- gas-phase dissociative ionization e⁻ + AlMe2(NEtMe) → AlMe2⁺ + NEtMe + 2 e⁻: ωB97M-V//ωB97X-D3(BJ) (remark: not checked against measurements) thermochemical threshold at 0 K 10.11 eV